## BiAsTe [Pnma, No. 62], lattice fixed to that of BiAsSe
r2SCAN+D3(BJ) results
electronic DOS in a window of about ±0.4 eV centered on the Fermi energy: 0.131 states/eV per atom